First-principles data

Zr6C5 (space group C2/c) / r2SCAN meta-GGA / E_form: -0.97 eV atom⁻¹
Li4PdIrO6 (space group C2) / r2SCAN meta-GGA / E_form: -1.49 eV atom⁻¹